KCu4Sb2 (R-3m, no. 166), r2SCAN lattice parameters and atomic positions / r2SCAN + SOC / ballistic-limit conductance per cross-sectional area, current crossing the (0001) plane 0.0236 ×10¹⁵ S/m² / ballistic-limit conductance per cross-sectional area, current crossing the (10-10) plane 0.425 ×10¹⁵ S/m² / ballistic-limit conductance per cross-sectional area, current crossing the (11-20) plane 0.403 ×10¹⁵ S/m² / ballistic-limit conductance per cross-sectional area, current crossing the (10-11) plane 0.421 ×10¹⁵ S/m²
skutterudite BaPt4Ge12, r2SCAN lattice parameters and atomic positions / PBEsol / ballistic-limit conductance per cross-sectional area, current crossing the (001) plane 0.382 ×10¹⁵ S/m² / ballistic-limit conductance per cross-sectional area, current crossing the (110) plane 0.387 ×10¹⁵ S/m² / ballistic-limit conductance per cross-sectional area, current crossing the (111) plane 0.389 ×10¹⁵ S/m²
D022 niobium trialuminide, r2SCAN lattice parameters and atomic positions / LAK / ballistic-limit conductance per cross-sectional area, current crossing the (001) plane 0.105 ×10¹⁵ S/m² / ballistic-limit conductance per cross-sectional area, current crossing the (100) plane 0.0829 ×10¹⁵ S/m² / ballistic-limit conductance per cross-sectional area, current crossing the (110) plane 0.0807 ×10¹⁵ S/m² / ballistic-limit conductance per cross-sectional area, current crossing the (101) plane 0.0912 ×10¹⁵ S/m² / ballistic-limit conductance per cross-sectional area, current crossing the (111) plane 0.0867 ×10¹⁵ S/m²
HfOsSi (P-62m, no. 189), r2SCAN lattice parameters and atomic positions / r2SCAN + SOC / ballistic-limit conductance per cross-sectional area, current crossing the (0001) plane 0.816 ×10¹⁵ S/m² / ballistic-limit conductance per cross-sectional area, current crossing the (10-10) plane 0.246 ×10¹⁵ S/m² / ballistic-limit conductance per cross-sectional area, current crossing the (11-20) plane 0.245 ×10¹⁵ S/m² / ballistic-limit conductance per cross-sectional area, current crossing the (10-11) plane 0.711 ×10¹⁵ S/m²
Mo3CoB3 (Cmcm, no. 63), r2SCAN-relaxed structure, a < b < c / PBEsol / ballistic-limit conductance per cross-sectional area, current crossing the (111) plane 0.498 ×10¹⁵ S/m²
Heusler Ni2VAl / RPBE (remark: not checked against measurements; the lattice has imaginary phonons at 295 K in one or more functionals) / ballistic-limit conductance per cross-sectional area, current crossing the (001) plane 0.655 ×10¹⁵ S/m² / ballistic-limit conductance per cross-sectional area, current crossing the (110) plane 0.682 ×10¹⁵ S/m² / ballistic-limit conductance per cross-sectional area, current crossing the (111) plane 0.704 ×10¹⁵ S/m² / orientation-averaged ballistic conductance per unit area 0.683 ×10¹⁵ S/m²
ZrIr (Cmcm, no. 63) / r2SCAN + SOC (remark: not checked against measurements) / ballistic-limit conductance per cross-sectional area, current crossing the (111) plane 0.523 ×10¹⁵ S/m² / orientation-averaged ballistic conductance per unit area 0.412 ×10¹⁵ S/m²
Ta5N6 (P6_3/mcm, no. 193), r2SCAN lattice parameters and atomic positions / HSE06 / ballistic-limit conductance per cross-sectional area, current crossing the (0001) plane 0.485 ×10¹⁵ S/m² / ballistic-limit conductance per cross-sectional area, current crossing the (10-10) plane 0.359 ×10¹⁵ S/m² / ballistic-limit conductance per cross-sectional area, current crossing the (11-20) plane 0.356 ×10¹⁵ S/m² / ballistic-limit conductance per cross-sectional area, current crossing the (10-11) plane 0.395 ×10¹⁵ S/m²
antifluorite diiridium phosphide, r2SCAN lattice parameters and atomic positions / r2SCAN (remark: the lattice has imaginary phonons at 295 K in one or more functionals) / ballistic-limit conductance per cross-sectional area, current crossing the (001) plane 0.794 ×10¹⁵ S/m² / ballistic-limit conductance per cross-sectional area, current crossing the (110) plane 0.819 ×10¹⁵ S/m² / ballistic-limit conductance per cross-sectional area, current crossing the (111) plane 0.840 ×10¹⁵ S/m²
Nb5Ga3 (I4/mcm, no. 140), r2SCAN lattice parameters and atomic positions / LAK / ballistic-limit conductance per cross-sectional area, current crossing the (001) plane 0.437 ×10¹⁵ S/m² / ballistic-limit conductance per cross-sectional area, current crossing the (100) plane 0.252 ×10¹⁵ S/m² / ballistic-limit conductance per cross-sectional area, current crossing the (110) plane 0.254 ×10¹⁵ S/m² / ballistic-limit conductance per cross-sectional area, current crossing the (101) plane 0.423 ×10¹⁵ S/m² / ballistic-limit conductance per cross-sectional area, current crossing the (111) plane 0.408 ×10¹⁵ S/m²
9R elemental lithium (R-3m, no. 166) / TASK (remark: not checked against measurements) / ballistic-limit conductance per cross-sectional area, current crossing the (0001) plane 0.787 ×10¹⁵ S/m² / ballistic-limit conductance per cross-sectional area, current crossing the (10-10) plane 0.759 ×10¹⁵ S/m² / ballistic-limit conductance per cross-sectional area, current crossing the (11-20) plane 0.781 ×10¹⁵ S/m² / ballistic-limit conductance per cross-sectional area, current crossing the (10-11) plane 0.759 ×10¹⁵ S/m² / orientation-averaged ballistic conductance per unit area 0.764 ×10¹⁵ S/m²
MgAl2 (I4_1/amd, no. 141) / HSE06 (remark: not checked against measurements) / ballistic-limit conductance per cross-sectional area, current crossing the (001) plane 0.923 ×10¹⁵ S/m² / ballistic-limit conductance per cross-sectional area, current crossing the (100) plane 1.00 ×10¹⁵ S/m² / ballistic-limit conductance per cross-sectional area, current crossing the (110) plane 1.04 ×10¹⁵ S/m² / ballistic-limit conductance per cross-sectional area, current crossing the (101) plane 1.00 ×10¹⁵ S/m² / ballistic-limit conductance per cross-sectional area, current crossing the (111) plane 1.04 ×10¹⁵ S/m² / orientation-averaged ballistic conductance per unit area 0.989 ×10¹⁵ S/m²
Rh8Zn5B4 (Cmmm, no. 65), r2SCAN cell and atomic positions, with b > a > c / HSE06 / ballistic-limit conductance per cross-sectional area, current crossing the (111) plane 0.534 ×10¹⁵ S/m²
SrAu2Al2 (P4/nmm, no. 129), r2SCAN lattice parameters and atomic positions / r2SCAN / ballistic-limit conductance per cross-sectional area, current crossing the (001) plane 0.290 ×10¹⁵ S/m² / ballistic-limit conductance per cross-sectional area, current crossing the (100) plane 0.632 ×10¹⁵ S/m² / ballistic-limit conductance per cross-sectional area, current crossing the (110) plane 0.602 ×10¹⁵ S/m² / ballistic-limit conductance per cross-sectional area, current crossing the (101) plane 0.606 ×10¹⁵ S/m² / ballistic-limit conductance per cross-sectional area, current crossing the (111) plane 0.589 ×10¹⁵ S/m²
A15 Mo3Ir / r2SCAN (remark: not checked against measurements; the lattice has imaginary phonons at 295 K in one or more functionals) / ballistic-limit conductance per cross-sectional area, current crossing the (001) plane 0.759 ×10¹⁵ S/m² / ballistic-limit conductance per cross-sectional area, current crossing the (110) plane 0.836 ×10¹⁵ S/m² / ballistic-limit conductance per cross-sectional area, current crossing the (111) plane 0.887 ×10¹⁵ S/m² / orientation-averaged ballistic conductance per unit area 0.836 ×10¹⁵ S/m²
Ta5B6 (Cmmm), r2SCAN structure, axes a < c < b / PBEsol / ballistic-limit conductance per cross-sectional area, current crossing the (111) plane 0.581 ×10¹⁵ S/m²